First-principles data

Compound & Symmetry & Case & Functional & Remark & Result & experiment \\
\hline
RuAl₂ & I4/mmm & titanium incorporated on the aluminum sublattice (TiAl), site fraction 1/18 & r²SCAN & - & theoretical energy gap between occupied and unoccupied states 0.000 eV & - \\
SrNi₄O₈ & R3̄m & germanium incorporated on the oxygen sublattice (GeO) (site 2 of 2), site fraction 1/16 & vdW-DF2 & doubtful: the moment doesn't fit the electron count, so bands are partly filled on this k-mesh & theoretical energy gap between occupied and unoccupied states 0.000 eV & - \\
stannite CZGS & I4̄2m & phosphorus incorporated on the zinc sublattice (PZn), site fraction 1/4 & HSE06 & - & theoretical energy gap between occupied and unoccupied states 0.000 eV; theoretical width of the largest electronic gap close to EF 0.212 eV & undoped Cu2ZnGeS4 (stannite, I-42m): band gap = 2.25 eV (300 K, direct) \\
BCTSe (BaCu₂SnSe₄) & Ama2 & gallium incorporated on the tin sublattice (GaSn), site fraction 1/4 & HSE06 & doubtful: a missing or small moment may come from starting with too little spin, or none & theoretical energy gap between occupied and unoccupied states 0.000 eV & - \\
TiSe₅ & Cmcm & bismuth incorporated on the selenium sublattice (BiSe) (3-fold site), doped with 10% bismuth & LDA & - & theoretical energy gap between occupied and unoccupied states 0.000 eV & - \\
BaGaAl & P4/nmm & indium incorporated on the gallium sublattice (InGa), site fraction 1/8 & HSE06 & - & theoretical energy gap between occupied and unoccupied states 0.000 eV & - \\
KBPO₄F & Cc & neutral fluorine vacancy defect (VF), 48-atom supercell & DD-RSH-CAM & - & theoretical energy gap between occupied and unoccupied states 5.705 eV; M_tot per cell 1 Bohr magnetons; largest atomic spin magnetic moment 0.189 Bohr magnetons & - \\
wurtzstannite copper zinc tin sulfide & - & selenium incorporated on the sulfur sublattice (SeS) (site 1 of 3), site fraction 1/16 & HSE06 & - & theoretical energy gap between occupied and unoccupied states 1.176 eV & - \\
trizinc divanadate (Zn₃V₂O₈) & Cmce & tellurium incorporated on the vanadium sublattice (Te_V), site fraction 1/4 & PBEsol & - & theoretical energy gap between occupied and unoccupied states 0.225 eV & - \\
BaAlBO3F2 & P-62c & As substituting for O, 1 in 18 & RS-DDH & - & theoretical energy gap between occupied and unoccupied states 4.022 eV; M_tot per cell 1 Bohr magnetons; largest atomic spin magnetic moment 0.260 Bohr magnetons & - \\
Li₆CuB₄O₁₀ & P1 & neutral lithium vacancy defect (VLi) (site 6 of 6), 42-atom supercell & r²SCAN0 & - & theoretical energy gap between occupied and unoccupied states 3.278 eV; M_tot per cell 1 Bohr magnetons; largest atomic spin magnetic moment 0.755 Bohr magnetons & - \\
RbKCd2As2 & P-3m1 & neutral K-on-Rb antisite, 24-atom cell & PBEsol & - & theoretical energy gap between occupied and unoccupied states 0.000 eV & - \\
In₇GaAs₄Sb₄ & Pm & silicon incorporated on the arsenic sublattice (SiAs) (site 1 of 4), site fraction 1/8 & HSE06 & - & theoretical energy gap between occupied and unoccupied states 0.000 eV & - \\
Ru₃Sn₇ & Im3̄m & palladium incorporated on the ruthenium sublattice (PdRu), site fraction 1/12 & PBEsol & - & theoretical energy gap between occupied and unoccupied states 0.000 eV & - \\
Cs2AgAuTe2 & P-6m2 & Sr substituting for Cs, 1 in 8 & HSE06 & - & theoretical energy gap between occupied and unoccupied states 0.000 eV & - \\
SnGe₁₃ & R3m & neutral interstitial hydrogen atom (Hᵢ), 42-atom supercell & OFR2 & - & theoretical energy gap between occupied and unoccupied states 0.000 eV & - \\
CaLa2RuO6 & P21/c & - & HSE06 & - & theoretical energy gap between occupied and unoccupied states 1.984 eV; largest atomic spin magnetic moment 1.609 Bohr magnetons & - \\
Zn2TiO4 & P4322 & Cu substituting for Zn (6-fold site), 1 in 8 & BEEF-vdW & - & theoretical energy gap between occupied and unoccupied states 0.655 eV & - \\
ZnMoN₂ & P6₃mc & - & r²SCAN & - & theoretical energy gap between occupied and unoccupied states 0.073 eV & - \\
Sn₈Ge₂S₉Se & P1 & neutral sulfur on the tin site (SSn) (site 5 of 8), 40-atom supercell & rMS-RPBEl & - & theoretical energy gap between occupied and unoccupied states 0.000 eV & - \\
MgGaAlSe₂Te₂ & P1 & bromine incorporated on the selenium sublattice (BrSe) (site 1 of 2), site fraction 1/10 & DD-r²SCANH & - & theoretical energy gap between occupied and unoccupied states 1.402 eV; M_tot per cell 1 Bohr magnetons; largest atomic spin magnetic moment 0.262 Bohr magnetons & - \\
CrF5 & C2/c & Cl substituting for F (site 2 of 3), 1 in 30 & r²SCAN+rVV10 & - & theoretical energy gap between occupied and unoccupied states 0.154 eV & - \\
ZrPdGe & Pnma & - & HSE06 & - & theoretical energy gap between occupied and unoccupied states 0.000 eV & - \\
Y2GeO5 & C2/c & Co substituting for Ge, 1 in 4 & HSE06 & - & theoretical energy gap between occupied and unoccupied states 3.061 eV; M_tot per cell 5 Bohr magnetons; largest atomic spin magnetic moment 3.203 Bohr magnetons & - \\